Simulation summary

monoclinic In$_{2}$SbSe (No. 12) | BEEF-vdW | electronic DOS in a window of about ±0.4 eV centered on the Fermi energy 0.374 states/eV per atom
monoclinic Zr$_{2}$Hf$_{2}$C$_{2}$SO (No. 10) | OFR2 | electronic DOS in a window of about ±0.4 eV centered on the Fermi energy 0.282 states/eV per atom